Simulation summary

Compound	Theory	Remark	Work of separation [J/m²]
monoclinic InGa3N4(010) [wurtzite (11-20)] covered by tetragonal Mo2B(001)	r²SCAN+rVV10	this method failed a lab check: work of separation	3.61